Calculated properties

With r²SCAN, we obtain for Mn in place of an interfacial Al atom in the RuAl(110)/Ti(0001) coincidence cell (substitutional solute, most open Al site, 1.26 nm² of interface per solute atom, 10:18 commensurate surface cells, in-plane rotation 5.3°, titanium strained -2.2% and -4.2%) (remark: not checked against measurements; an idealized interface, with no sites tried inside the Ti; a lower structure may exist; a lower, rearranged form isn't counted) a segregation energy from a substitutional site in bulk RuAl (negative if bound) of 0.16 eV.
Calculations on P in place of Ru at the RuAl(110) / TiN(111) (N-terminated) coincidence interface (substituting on the most open Ru site, one solute atom per 1.64 nm², matched at 13:21 surface cells, rotated by 11.3°, TiN strained by 1.7% and -1.2%) with r²SCAN (remark: not checked against measurements; an idealized interface, with no sites tried inside the TiN) yield a segregation energy from a substitutional site in bulk RuAl (negative if bound) of -0.11 eV.
Calculations on Ru-substituting Al at the [001] symmetric tilt Σ5 (310) grain boundary in CsCl-type RuAl (substituting on the most compressed Ru site, one antisite atom per 0.84 nm²) with r²SCAN (remark: not checked against measurements) yield a segregation energy from a substitutional site in bulk RuAl (negative if bound) of 1.06 eV.
With r²SCAN, we obtain for Co replacing Al at the coincidence heterointerface of RuAl(110) and the Si-terminated (111) face of 3C-SiC (one solute per 1.64 nm² of interface, lattice-matched at 13:20 surface cells with a 16.1° twist, mismatch strain of 0.8% and -1.3% taken up by SiC) (remark: not checked against measurements; an idealized interface, with no sites tried inside the SiC) a segregation energy from a substitutional site in bulk RuAl (negative if bound) (most stable site) of -0.56 eV.
With r²SCAN, we obtain for P substituting for Ru at the RuAl(110)/Ta-terminated WC-type TaN(0001) coincidence interface (substituting on the most open Ru site, one solute atom per 1.51 nm², matched at 6:10 surface cells, rotated by 24.7°, TaN strained by 1.6% and -0.5%) (remark: not checked against measurements; an idealized interface, with no sites tried inside the TaN; a lower, rearranged form isn't counted) a segregation energy from a substitutional site in bulk RuAl (negative if bound) of -0.79 eV.